Q: What does RPBE give for B substituting for Si at the (101) twin boundary in MnP-type NiSi (one solute atom per 1.01 nm²) (remark: not checked against measurements)?
A: The impurity segregation energy at the most favourable site with respect to a substitutional lattice site in bulk NiSi (negative = exothermic) is -0.17 eV.